| formula | space group | method | E_coh [eV atom⁻¹] | experiment |
|---|---|---|---|---|
| Ca₂Cs₂PAs | No. 99 | AFQMC | 2.884 | - |
| InI | No. 63 | AFQMC | 2.593 | cohesive energy 2.35 eV per atom |
| fluorite-type BaBr₂ | No. 225 | AFQMC | 4.135 | BaBr2 (Pnma): cohesive energy 4.04 eV per atom (heats of formation) |
| H₆S₂IBr | No. 160 | AFQMC | 2.486 | - |
| K2MgGeO4 | I-4 | AFQMC | 4.547 | - |
| BS | No. 42 | AFQMC | 5.011 | - |
| AgGaSe2 | P-4m2 | AFQMC | 3.260 | AgGaSe2 (I-42d): cohesive energy 3.651 eV per atom (mass spectrometry) |
| delafossite InAgO₂ | - | AFQMC | 3.996 | - |